Simulation summary

r²SCAN + one-dimensional multiphonon theory with HSE06 coupling predicts that the P-C pair (P(C)–C(i)) in 4H-SiC in P63mc (on the hexagonal site of C, net spin 1 μB at charge 0 and 0 μB at charge -1) (remark: from an extrapolated curve; other routes probably dominate; such values missed their lab check badly, and real capture can be far faster) has a direct multiphonon capture cross-section at 300 K (hole capture at charge -1) of 5.1e-23 cm².

r2SCAN gives a near-interface Si dangling bond with two Si and one Ge back-bonds at SiO2 on Si-strained Si0.75Ge0.25(110) (0.8 Å into the Si0.75Ge0.25 from interface 2, total charge +1, reaction: Si-H + H on an anion → bare Si + H2) (remark: one path at one site in one model; the H2 is bound to the site; the same calculation in HSE06 missed its lab check) a reverse barrier of 0.17 eV.

RPBE//rev-vdW-DF2 predicts that atomic H adsorbed on Al/Ni-terminated NiAl(110) precovered with 2.4 acac per nm² (1.64 nm² cell, acac: acetylacetonate) (remark: the same calculation in rev-vdW-DF2 missed its lab check on clean surfaces; the layer rearranges into a lower form than its reference; the clean surface's cell may differ in width) has a change in adsorption energy from the clean surface (positive if weaker) of -0.07 eV.

r²SCAN+rVV10 gives a vacuum-separated Hf0.5Zr0.5O2 (110) slab containing 6 cation planes and constructed from the tetragonal structure (space group P42/nmc) (indexed on a 3.6 × 3.6 × 5.2 Å cell, Hf and Zr in alternate planes, with 2 × (O replaced by NH) on each face per 26 Å² cell) (remark: not checked against measurements; the bare film is only metastable; it may have no barrier to the lower form; sensitive to the arrangement of H; only metastable) a change in ionisation energy from the bare film (from the bulk band edge, mean of both faces) of -2.09 eV.

PBEsol predicts that Pt_1 on Mo(100) has a distance to the nearest Mo atom (at the easiest hop's saddle) of 2.47 Å, a height above the clean surface's outermost atom (at the easiest hop's saddle) of 1.94 Å, a Bader charge (at the easiest hop's saddle) of -0.75 e and a magnitude of its Hirshfeld spin moment (at the easiest hop's saddle) of 0.00 μB.

HSE06 gives an O vacancy with added H and F near the interface of amorphous Al2O3 on β-Ga2O3(-201) (1.1 Å into the β-Ga2O3 from interface 1) (remark: one site in one model; its depth differs with its charge; not checked against measurements) a passivation reaction energy (negative if exothermic) exchanging atoms with H2 molecules and F2 molecules (Fermi level at mid-gap of β-Ga2O3) of -5.42 eV and a passivation reaction energy (negative if exothermic) from HF (Fermi level at mid-gap of β-Ga2O3) of -2.51 eV.

r2SCAN gives F on O's site in amorphous InGaZnO4 (at an O site originally bonded to Ga at 1.81 Å, Zn at 2.00 Å, In at 2.10 Å) (remark: a learned potential made the glass; not checked against measurements; one site in one model) a Fermi level, counted upwards from the conduction band minimum, at which the ion takes two electrons and parts into a neutral O vacancy and a distant ion (charge +1) of 0.60 eV.

harmonic transition-state theory on RPBE//rev-vdW-DF2 gives the reaction SiHCH2CHCH2* → SiCH2CHCH2* + H* on Ni/Si-terminated NiSi(010) (axes b < a < c) a log10 of the forward rate constant in s⁻¹ (200 °C) of 7.1, a log10 of the forward rate constant in s⁻¹ (300 °C) of 8.2, a log10 of the forward rate constant in s⁻¹ (400 °C) of 8.9 and a log10 of the backward rate constant in s⁻¹ (300 °C, per site at unit coverages) of 8.6.

HISS gives the •GeO_3 dangling-bond defect in the near-interface region of a nitrided GeO2/Ge(001) stack (5.1 Å into the amorphous GeO2 from interface 1, total charge 0, reaction: Ge• + HCl → Ge-Cl + H) (remark: one path at one site in one model; the released atom ends up bonded, not free; not checked against measurements) a forward barrier of 0.93 eV, a reverse barrier of 1.31 eV and a reaction energy (final less initial state) of -0.38 eV.

r²SCAN ΔSCF on r²SCAN+rVV10 geometries gives a C atom (in a molecule with no bond to the surface; bonded to 3 H and C; one of 2 alike) of intact adsorbed Et2S on α-cristobalite SiO2(101) with 4.9 single silanols per nm² (coverage 0.61 per nm²) (remark: not checked against measurements) a core-level C 1s binding-energy shift (relative to C bonded to 3 H and C in gaseous Et2S) of -0.44 eV, an initial-state part of the C 1s shift (relative to C bonded to 3 H and C in gaseous Et2S) of 0.20 eV and a final-state (screening) part of the C 1s shift (relative to C bonded to 3 H and C in gaseous Et2S) of -0.64 eV.

r2SCAN gives a Zn atom (bonded to 4 O; 2.54 Å from the defect) at an O vacancy (charge 0; the missing O was bonded to 2 Ga and 1 Zn; nearest metals Ga at 1.2 Å, Ga at 1.6 Å, Zn at 2.5 Å, Ga at 3.1 Å and Ga at 3.3 Å) in a-Ga-Zn-O (cation ratio Ga:Zn = 5:1) (remark: such values missed their lab check; a learned potential made the glass) a quadrupole coupling C_Q of ⁶⁷Zn of 36.0 MHz and a field-gradient asymmetry η of 0.45.

HSE06 gives C on O's site next to C on O's site in alpha-Al2O3 in R-3c (in its lowest form at each charge) (remark: the supercell may bias an open shell's anisotropy; not checked against measurements) a transition level above the valence band top at a hydrostatic volume change of -1.5% (+1/0) of 4.085 eV, a transition level above the valence band top at a hydrostatic volume change of +1.5% (+1/0) of 4.139 eV, a transition level above the valence band top at -2% biaxial strain in the (001) plane (+1/0) of 4.131 eV, a transition level above the valence band top at -1% strain under uniaxial stress along [100] in the most favourable orientation (+1/0) of 4.083 eV and a transition level above the valence band top at +1% strain under uniaxial stress along [100] in the most favourable orientation (+1/0) of 4.053 eV.

PBEsol gives the band of the antisymmetric deformation of CH3 bonded to C (mixed with the antisymmetric deformation of CH3 bonded to N; scissor of CH2 bonded to C and N; 9 modes per cell) at the reacting site after the step Hf(NEtMe)4 → Hf(NEtMe)3* + NEtMe* on unpassivated Ge(100) reconstructed into asymmetric dimers with p(2×2) periodicity (1.3 nm² cell) (remark: another conformer than in r2SCAN+rVV10; the product may have lower forms) a harmonic wavenumber (intensity-weighted mean) of 1398 cm-1.

r²SCAN+rVV10 gives the etch step (*Si)2SiF2 + Cl(g) → (*Si)SiClF2 + *Si• (Cl• breaking the Si-Si back bond; once the site has reacted with 1 F2) on Si(111), with one F on each top Si atom (1.15 nm² cell) (remark: an adsorbed atom starts beneath the surface; its electronic state is in doubt; without the halogen atom's spin-orbit coupling) a zero-point correction to the reaction energy (from the separated reactants to the product) of 0.03 eV.

rev-vdW-DF2 predicts that the band of the less bonded N-H stretch of hydrogen-bonded NH2 bonded to Hf and Si (one mode per cell) at the reacting site before the step N-HfCl3* + N2H4 → N-HfCl2(NHNH2)* + HCl (earlier: HfCl4 binds at N-H and loses Cl as HCl) on β-Si3N4(0001) with 6.0 NH2 and 6.0 NH per nm² (1.5 nm² cell) (remark: such values missed their lab check in r2SCAN+rVV10) has a harmonic wavenumber of 3365 cm-1.

r²SCAN+rVV10 gives a W substitutional on Ge in Ge4SeS3 in P-1 (an ordered alloy, on the 2i site with 3 S neighbours at a mean 2.44 Å) a distance from the W atom to its nearest neighbour, S (charge +1) of 2.42 Å, a displacement of the W atom from the lattice site (charge +1) of 0.81 Å, a distance from the W atom to its nearest neighbour, S (charge 0) of 2.43 Å, a displacement of the W atom from the lattice site (charge 0) of 0.85 Å, a distance from the W atom to its nearest neighbour, S (charge -1) of 2.42 Å and a displacement of the W atom from the lattice site (charge -1) of 0.89 Å.